compound, symmetry, case, method, result
ordered Ba₀.₅Sr₀.₅Ga, "C2, no. 5", -, PBEsol, volume 36 Å³ per atom
Li₂CdPbO₄, "Imma, no. 74", "Imma ordering, 46% unlike pairs", MS0, calculated band gap 1.1 eV
Ta₅Pt, "C2/m, no. 12", -, PET-OMAD-S (machine-learned potential), shear modulus (Hill average) 65.96 GPa; Young's modulus (Hill average) 178.8 GPa; Poisson's ratio (Hill average) 0.355; longitudinal speed of sound in a polycrystal 4.072 km/s; transverse speed of sound in a polycrystal 1.929 km/s; elastic Debye temperature 250.4 K
In₂AlGa₃Se₆, "P-1, no. 2", "P-1 ordering, 40% unlike pairs", rev-vdW-DF2, hole mass (harmonic mean over directions) 1.056 m_e; energy relative to the Cm order 0.264 meV/atom